Calculated properties

r²SCAN-L predicts that NiTe in R$\bar{3}$m, no. 166 (uniaxial strain ε = +1% along [1$\bar{1}$00]) has a mean density of states in a window of roughly ±0.2 eV centred on E$_{F}$ of 0.700 states/eV per atom and an average v$_{F}$ of 4.854 10⁵ m/s.